DFT results

At the GGA-PBEsol level, GeSeTe (I212121) shows a lattice constant a of 5.805 angstrom, a cell parameter along the b axis of 6.078 angstrom, a c-axis length of 10.16 angstrom, a mass per unit volume of 5.175 g/cm³, a mean nearest-neighbour distance of 2.459 angstrom and a mean separation ⟨d⟩ between germanium and its 4 closest neighbors of 2.491 angstrom. In the lab, GeSeTe (α) shows a density of 5.6 g/cm³.
At the r²SCAN level, tetragonal ZrHfCSi (P4/mmm, tetragonal) shows a lattice constant a of 3.558 angstrom, a c-axis length of 5.077 angstrom, a mass per unit volume of 8.004 g/cm³, a mean nearest-neighbour distance of 2.516 angstrom and a minimum atomic pair distance r_min of 2.516 angstrom.
According to r²SCAN, the Br_Cl defect in cubic InAgFr2Cl6 (Fm-3m, cubic) (1 in 24) has a lattice constant a of 10.60 angstrom, a mean dopant-site bond length (CN = 2) of 2.724 angstrom and a relative variation of the volume per atom of 0.708 %.
According to r²SCAN, the Sb_Te defect in cubic HgRbCsTe (F-43m, cubic) (1 in 8) has a lattice constant a of 8.837 angstrom, a mean dopant-site bond length (CN = 8) of 3.896 angstrom and a relative variation of the volume per atom of 0.464 %.
At the r²SCAN level, orthorhombic AlSc3N4 (Pmmn, orthorhombic) shows a lattice constant a of 3.101 angstrom, a cell parameter along the b axis of 4.461 angstrom and a c-axis length of 12.41 angstrom.
According to r²SCAN, tetragonal ZrCuP2 (P4/nmm, tetragonal) has a lattice constant a of 3.593 angstrom and a c-axis length of 9.340 angstrom.
According to r²SCAN, trigonal BiCdCsBr6 (P312, trigonal) has a lattice constant a of 7.320 angstrom and a c-axis length of 8.141 angstrom.
At the r²SCAN level, the Pb_Al defect in cubic Al2YLa (Fm-3m, cubic) (1 in 16) shows a lattice constant a of 7.450 angstrom, a mean dopant-site bond length (CN = 8) of 3.280 angstrom and a relative variation of the volume per atom of 1.554 %.
At the r²SCAN level, Lu substituting for Y in YRuAl11 (C2/m) (1 in 4) shows a lattice constant a of 5.196 angstrom, a cell parameter along the b axis of 12.61 angstrom, a c-axis length of 7.022 angstrom, a mean dopant-site bond length (CN = 20) of 3.331 angstrom and a relative variation of the volume per atom of -0.308 %.
According to r²SCAN, Ca5NbN4F2 (Amm2) has a lattice constant a of 6.990 angstrom, a cell parameter along the b axis of 9.607 angstrom and a c-axis length of 5.785 angstrom.
At the r²SCAN level, N substituting for C (site 2 of 2) in Ti5Al2C3 (R-3m) (11.1% N) shows a lattice constant a of 3.057 angstrom, a c-axis length of 48.41 angstrom, a mean dopant-site bond length (CN = 6) of 2.116 angstrom and a relative variation of the volume per atom of -0.644 %.
According to r²SCAN, the P_As defect in hexagonal KRb2As (P63/mmc, hexagonal) (1 in 8) has a lattice constant a of 5.870 angstrom, a c-axis length of 10.83 angstrom, a mean dopant-site bond length (CN = 11) of 3.651 angstrom and a relative variation of the volume per atom of -0.727 %.
At the r²SCAN level, tetragonal SnAu7Ba2 (P-4m2, tetragonal) shows a lattice constant a of 4.588 angstrom and a c-axis length of 11.80 angstrom.
At the HSE06+D3 level, Mg2BrI3 (Pm) shows a lattice constant a of 6.979 angstrom, a cell parameter along the b axis of 4.083 angstrom, a c-axis length of 7.048 angstrom, a mass per unit volume of 4.210 g/cm³, a mean nearest-neighbour distance of 2.806 angstrom and a lattice parameter β (conventional cell) of 90.47 degrees.
According to r²SCAN, D03 trimanganese silicide has a lattice constant a of 5.572 angstrom. Experimentally, it has a = 5.726 Å (DO3, powder, X-ray diffraction).
At the r2SCAN+rVV10 level, Pb4SnSTe4 (Cm) shows a lattice constant a of 7.778 angstrom, a cell parameter along the b axis of 4.490 angstrom and a c-axis length of 18.49 angstrom.
According to r²SCAN, monoclinic Cr2Y2CSi2 (C2/m, monoclinic) has a lattice constant a of 10.54 angstrom, a cell parameter along the b axis of 3.723 angstrom and a c-axis length of 6.974 angstrom.
According to r²SCAN, the K_Sr defect in cubic InPd4Sr (F-43m, cubic) (12.5% K) has a lattice constant a of 7.671 angstrom, a mean dopant-site bond length (CN = 16) of 3.198 angstrom and a relative variation of the volume per atom of -0.098 %.
According to HSE, the In_Ga defect (site 1 of 2) in rhombohedral Al4Ga3N7 (R-3m, rhombohedral) (16.7% In) has a lattice constant a of 2.927 angstrom, a c-axis length of 50.37 angstrom, a mean dopant-site bond length (CN = 6) of 2.237 angstrom and a relative variation of the volume per atom of 2.534 %.
According to r²SCAN, the Au_Zn defect in lithium niobate-type zinc metagermanate (1 in 8) has a lattice constant a of 5.055 angstrom, a c-axis length of 13.09 angstrom, a mean dopant-site bond length (CN = 3) of 2.149 angstrom and a relative variation of the volume per atom of 1.837 %.
At the r²SCAN level, tetragonal Sc4Ge2Sb (I-42d, tetragonal) shows a lattice constant a of 8.457 angstrom and a c-axis length of 8.306 angstrom.
According to HSE, cubic HfCdF6 (Fm-3m, cubic) has a lattice constant a of 8.469 angstrom, a mass per unit volume of 4.428 g/cm³, a mean nearest-neighbour distance of 2.031 angstrom and a minimum atomic pair distance r_min of 2.002 angstrom.
According to GGA-PBEsol, trigonal CoTiGe (P31m, trigonal) has a lattice constant a of 6.085 angstrom and a c-axis length of 3.722 angstrom.
At the r²SCAN level, the Br_P defect in zinc blende gallium phosphide (F-43m, cubic) (1 in 16) shows a lattice constant a of 5.489 angstrom, a mean dopant-site bond length (CN = 4) of 2.759 angstrom and a relative variation of the volume per atom of 2.077 %.
According to GGA-PBEsol, Sn substituting for In in Gd3InO6 (Cmc21) (1 in 4) has a lattice constant a of 8.987 angstrom, a cell parameter along the b axis of 11.22 angstrom, a c-axis length of 5.607 angstrom, a mean dopant-site bond length (CN = 4) of 2.083 angstrom and a relative variation of the volume per atom of 0.136 %.
At the r²SCAN level, the Hf_Sn defect in chalcopyrite zinc tin phosphide (1 in 8) shows a lattice constant a of 5.651 angstrom, a c-axis length of 11.32 angstrom, a mean dopant-site bond length (CN = 4) of 2.501 angstrom and a relative variation of the volume per atom of 0.092 %.
According to r²SCAN, the Ti_Hf defect (site 2 of 2) in monoclinic Hf4CaSr3O12 (Pm, monoclinic) (1 in 8) has a lattice constant a of 5.696 angstrom, a cell parameter along the b axis of 8.079 angstrom, a c-axis length of 5.747 angstrom, a mean dopant-site bond length (CN = 6) of 1.994 angstrom and a relative variation of the volume per atom of -1.503 %.
According to GGA-PBEsol, a (11-20) film of ScMoC2 (about 8 Å thick (on the ordered crystal's own axes)) has a lattice constant a of 5.376 angstrom, a cell parameter along the b axis of 10.39 angstrom, a mean nearest-neighbour distance of 2.006 angstrom and a thickness t measured between outermost atomic centres of 6.258 angstrom.
According to r²SCAN, cubic Bi3Ba (Pm-3m, cubic) has a lattice constant a of 5.149 angstrom, a mass per unit volume of 9.299 g/cm³, a mean nearest-neighbour distance of 3.641 angstrom and a minimum atomic pair distance r_min of 3.641 angstrom.
At the r²SCAN level, the Sc_Y defect in double perovskite MoYBa2O6 (1 in 4) shows a lattice constant a of 8.341 angstrom, a mean dopant-site bond length (CN = 6) of 2.153 angstrom and a relative variation of the volume per atom of -1.795 %.
According to r2SCAN+rVV10, Si substituting for Sb (site 4 of 5) in InSb5Te9 (P3m1) (20% Si) has a lattice constant a of 4.200 angstrom, a c-axis length of 30.58 angstrom, a mean dopant-site bond length (CN = 6) of 2.874 angstrom and a relative variation of the volume per atom of -4.240 %.
At the HSE level, GeAl2O4 (Ama2) shows a lattice constant a of 8.119 angstrom, a cell parameter along the b axis of 9.609 angstrom and a c-axis length of 4.971 angstrom.